HSE06 hybrid DFT gives Zn₃HgCdTe₅(010) surface in Cm (8.8 Å thick film) a calculated minimum direct energy gap of 2.188 eV.
r²SCAN+D3(BJ) gives α-HGaO₂ a calculated minimum direct energy gap of 4.375 eV. As measured, HGaO2 (α, Pnma) has an optical gap of 5.27 eV (direct allowed transition, sol-gel dip-coated film on quartz, UV-VIS absorption).
HISS predicts that GaInNSb(100) surface in Pmn2₁ (5.7 Å thick film) has a calculated minimum direct energy gap of 1.683 eV.
HSE06 hybrid DFT predicts that ZnCd₂MgO₄(010) surface in C2/m (4.7 Å thick film) has a calculated minimum direct energy gap of 0.604 eV.